Calculated properties

## LiPuCl5 (C2/c)
r²SCAN+rVV10 results
net magnetization: 0.23 T

## TaN (I41md)
HSE06 results
computed smallest direct gap: 1.42 eV
computed band gap with SOC: 0.75 eV
computed direct band gap with SOC: 0.96 eV
observed: TaN (ε, hexagonal B35): band gap = 0 eV (a metal, no gap)

## YAm2TaO6 (P21/c)
r2SCAN results
absolute value of the spin moment μS at the Am site (SOC included): 5.90 μB

## MgTi5N6 (C2/m)
r2SCAN results
Im ε_inter at ħω = 3 eV: 2.9
Im ε_inter at ħω = 5 eV: 8.6

## Hf4Pd15Au (P4/mmm)
r2SCAN results
average interband ε₂ between 800 and 2500 nm: 17

## Sr2CaP4 (Fdd2)
r²SCAN+rVV10 results
convex hull distance ΔE_hull: 14 meV atom⁻¹
cohesive energy (E_coh): 4.05 eV/atom
crystallographic density Dx: 3.27 g/cc

## ZnAlAsS (R3m)
r2SCAN results
nearest-neighbour bond length d(Al–S): 2.31 Å
nearest-neighbour bond length d(Al–As): 2.41 Å
nearest-neighbour bond length d(Zn–S): 2.41 Å

## Hg2SIBr (C2/m)
r²SCAN+rVV10 results
I quadrupolar coupling constant CQ (absolute value): 795 MHz
max. NQR freq. (I): 228 MHz
electric field gradient Vzz at Br: 41.3 ×10²¹ V/m²
(Vxx − Vyy)/Vzz at the Br site: 0.11
Br quadrupolar coupling constant CQ (absolute value): 308 MHz
max. NQR freq. (Br): 154 MHz